Computed values

We ran ωB97M-V//r2SCAN+rVV10 on the reaction Zr* + PMe3(g) → Zr(PMe3)* at a top Zr atom (originally bonded to already come out onto the surface, 6.4 Å from its site, and has 6 F) on fluorinated monoclinic ZrO2(-111), with 18.0 F per nm² (in a rebuilt form of the surface, 1.33 nm² cell) (remark: not checked against measurements; a state may be metastable; the surface has many rebuilt forms, and lower ones may exist; the surface is metastable, as it has a lower form) and found that its ΔE_uptake of the ligand is -1.29 eV.
When alpha-TiBr3 is calculated with rev-vdW-DF2 (remark: has imaginary modes; open d shells are described poorly without a U; only collinear orders in a small cell were searched), the total magnetic moment per formula unit is 1 μ_B and the maximum local magnetic moment is 0.91 μ_B.
When the transition state for the gas-phase addition reaction MoO2F2 + SiH4 → Mo(SiH3O)(OH)F2 (singlet path) is calculated with ωB97X-D3(BJ), the abs(ν_imag) is 1322 cm^-1, the length of the additional Mo-Si bond between the two reactants is 3.35 angstrom, the Mayer bond order for the additional inter-reactant Mo-Si bond is 0.25, the length of the additional Mo-H bond between the two reactants is 2.39 angstrom, the Mayer bond order for the additional inter-reactant Mo-H bond is 0.14 and the Hirshfeld fragment charge (first reactant) is -0.04 e.
When HCl/θ-CuAl2(001) (Al-terminated) is calculated with RPBE//rev-vdW-DF2 (remark: the same calculation in rev-vdW-DF2 missed its lab check; some starts fell apart, so it may be short-lived), the E_ads (negative if bound) is -0.06 eV.
When the reaction Ir(hfac)* → Ir(CF3C(O)CC(CF3)O)* + H* on Ir(111) (hfac: hexafluoroacetylacetonate) is calculated with r2SCAN+rVV10//rev-vdW-DF2 (remark: this method puts whole depositions too far uphill), the Δ_rE for separately adsorbed species is -0.38 eV.
We ran PBEsol with a finer k-mesh on r2SCAN+rVV10 geometries on (0001)-oriented wurtzite Zn0.67Mg0.33O between short-circuited nitrogen-terminated TiN(111) electrodes (8 cation planes thick, ordered alloy with zigzag chains of the rarer cation, rock-salt TiN strained to fit the film, abrupt single-domain model) (remark: the same calculation in HSE06 missed its lab check; the electrode is strained by up to 6.1%; an electrode reconstructed; a band edge is near the Fermi level in r2SCAN+rVV10, so carriers may spill into the film) and found that its electron barrier height for polarization directed away from the interface is -0.02 eV, its electron SBH at the interface on the head side of the polarization vector is 0.68 eV, its hole injection barrier at the electrode from which the polarization points away is 1.63 eV and its Φ_p (P pointing toward the interface) is 0.93 eV.
We ran DFT-PBEsol on anatase TiO2 with 1 In for Ti and 1 F for O in 8 formula units (lowest arrangement found, stress-free, space group Cmm2, the ideal anatase cell's axes a ≤ b, single domain at 0 K and fixed strain) (remark: the same calculation in r2SCAN+rVV10 missed its lab check) and found that its ΔD/(ε_0 ΔE) along b between E = ±1 MV/cm is 78.5, its P(1 MV/cm) − P(0) along b is 6.87 μC/cm² and its ESD at 1 MV/cm along b is 3.30 J/cm³.
We ran HSE06 (partly with r2SCAN force constants) + T-matrix and Boltzmann transport on Be on Zn's site in ZnInGaO4 (R3m) (ordered model, neutral, 1e20 defects/cm³) (remark: the same calculation in r2SCAN missed its lab check; the real, disordered material conducts heat much less well) and found that its κ_lat perpendicular to c at 300 K is 25.2 W m-1 K-1 and its lattice thermal conductivity along the c axis at 300 K is 18.5 W m-1 K-1.